1. LuCuSi (P63mc): PBEsol, Reuss's bound at 300 K Reuss-averaged bulk modulus at room temperature (PBEsol) 97.7 GPa
2. Ti₂Ta (P6/mmm, #191): PBEsol, Reuss's bound at 300 K Reuss-averaged bulk modulus at room temperature (PBEsol) 144 GPa
3. Mg₂Rh₅ZnB₂ (P4/mbm, #127): PBEsol, Reuss's bound at 300 K Reuss-averaged bulk modulus at room temperature (PBEsol) 183.4 GPa
4. CaDyReH₆ (F4̄3m, #216): PBEsol, Reuss's bound at 300 K Reuss-averaged bulk modulus at room temperature (PBEsol) 75 GPa
5. NaTmTl₂ (Fm3̄m, #225): PBEsol, Reuss's bound at 300 K Reuss-averaged bulk modulus at room temperature (PBEsol) 41 GPa
6. NbO (Pm-3m): PBEsol, Reuss's bound at 300 K Reuss-averaged bulk modulus at room temperature (PBEsol) 256 GPa
7. Tb₂W₂C₃ (C2/m, #12): PBEsol, Reuss's bound at 300 K Reuss-averaged bulk modulus at room temperature (PBEsol) 171 GPa
8. Li₃PrBi₂ (P3̄m1, #164): PBEsol, Reuss's bound at 300 K Reuss-averaged bulk modulus at room temperature (PBEsol) 37.5 GPa
9. Ca₃Zn₆Ga₅ (Immm, #71): PBEsol, Reuss's bound at 300 K Reuss-averaged bulk modulus at room temperature (PBEsol) 58.3 GPa
10. Yb2Ag7 (Cmcm): PBEsol, Reuss's bound at 300 K Reuss-averaged bulk modulus at room temperature (PBEsol) 79.1 GPa
11. Th₄Os₃ (I4̄3d, #220): PBEsol, Reuss's bound at 300 K Reuss-averaged bulk modulus at room temperature (PBEsol) 113.9 GPa
12. Ca₄Pd₇Ge₆ (Im3̄m, #229): PBEsol, Reuss's bound at 300 K Reuss-averaged bulk modulus at room temperature (PBEsol) 83.5 GPa